GGA-PBEsol run on AgZn5 (I4/mcm) (remark: without LO-TO splitting) finished: ω_max(Γ) = 266 cm⁻¹
DFT-LDA run on AlGa2N2P (No. 44), (010) biaxial strain, ε = +1% finished: mean atomic volume = 13.8 Å³/atom
GGA-PBEsol run on GaAu2Ti (No. 123) finished: net magnetic moment μ = 0.19 μB per atom
GGA-PBEsol run on cubic potassium manganese chloride, under biaxial strain of -3% in the (111) plane, other dimensions fixed finished: largest single-site spin moment (m_max) = 4.093 μB, mean biaxial stress (tension positive) = -3.068 GPa [experiment: unstrained KMnCl3 (orthorhombic, Pnma): ordered moment = 3.78 μB (for Mn, 1.4 K)]
LAK run on SnCrSrBaO6 (No. 216) finished: electronic DOS in a window of about ±0.2 eV centered on the Fermi energy = 0.494 states/eV per atom, spin polarisation of the electronic states near the Fermi level = 100 %, largest single-site spin moment (m_max) = 2.186 μB
r2SCAN meta-GGA run on Co3PdGeSi3 (No. 146), under 10 GPa pressure finished: ΔV/V_0 = -4.292 %
PET-OMAD-S (machine-learned potential) run on AlTaTi (No. 194) finished: mean atomic volume = 16.3 Å³/atom
PET-OMat-S (machine-learned potential) run on Sc2MnZrO6 (R3) finished: elastic constant C44 = 65.44 GPa, polycrystalline Poisson's ratio ν (Hill average) = 0.315, longitudinal acoustic velocity (polycrystalline average) = 7.391 km/s, v_t (polycrystal) = 3.840 km/s, Debye temperature from elastic constants = 554.3 K
r²SCAN+D3(BJ) run on ZrHf4S8Te2 (No. 12), under 1.5 GPa pressure finished: d_max from Te to its first coordination shell = 2.852 Å, ΔV/V_0 = -5.710 %
PET-OMat-S (machine-learned potential) run on Cu2Fe (No. 11) (remark: not the ground state) finished: enthalpy of formation = 0.12 eV atom⁻¹
HSE06 hybrid DFT run on TaZr2Ge6 (No. 21) finished: enthalpy of formation = -0.48 eV atom⁻¹
r2SCAN meta-GGA run on Ga4AuPdSc2 (No. 38) finished: mean atomic volume = 17.2 Å³/atom
TPSS run on Zr4NO (No. 109), under uniaxial strain of -2% in the [001] direction (remark: doubtful: the average over energy may be far from the value at the Fermi level itself, and can even change the other way) finished: electronic DOS in a window of about ±0.4 eV centered on the Fermi energy = 0.498 states/eV per atom
GGA-PBEsol run on GdCoPb5 (P4/mmm), on the lattice of GdCoIn5 finished: net magnetic moment μ = 1.02 μB per atom
MACE-MPA-0 (machine-learned potential) run on VGeO4 (I-4) (remark: doubtful: it relaxed to a cell whose proportions differ from the given one's by over 8%) finished: Hill-averaged shear modulus G_H = 10.23 GPa, Hill Young's modulus E_H = 25.96 GPa, elastic constant C11 = 39.82 GPa, elastic constant C12 = -3.10 GPa, elastic constant C13 = 15.44 GPa, elastic constant C33 = 39.36 GPa
DFT-LDA run on thiourea (CH4N2S) (Pnma), +2.4% uniaxial strain along [001] finished: theoretical lowest direct band-gap energy E_dir = 3.343 eV